1. CsK₂Br₃ in #71: rSCAN direction-averaged hole mass mh (harmonic mean) 1.492 m0
2. RbKAgNbO₄ in #82: PBEsol (remark: doubtful) direction-averaged hole mass mh (harmonic mean) 2.447 m0
3. Ga₂CO in #122: PBEsol direction-averaged hole mass mh (harmonic mean) 0.903 m0, G_VRH 75.82 GPa, VRH-averaged elastic modulus E 194.9 GPa, C11 196.4 GPa, C12 130.6 GPa
4. Y₄Ge₂Br₃Cl in #8: HSE06+D3(BJ) direction-averaged hole mass mh (harmonic mean) 0.536 m0, ΔH_mix relative to Y₂GeCl₂ (P3̄m1) and Y₂GeBr₂ (P3̄m1) 1.779 meV atom⁻¹
5. NbRuBi in F-43m: OFR2 direction-averaged hole mass mh (harmonic mean) 0.655 m0
6. AgBiW2O8 in I-4: PBEsol (remark: doubtful: two programs disagree under PBEsol) direction-averaged hole mass mh (harmonic mean) 8.462 m0
7. Ba2AgCuTe2F2 in P-4m2: r2SCAN+D3(BJ)-ATM direction-averaged hole mass mh (harmonic mean) 0.580 m0
8. Cu₂CdSiO₄ in #12: r²SCAN (remark: doubtful) direction-averaged hole mass mh (harmonic mean) 1.960 m0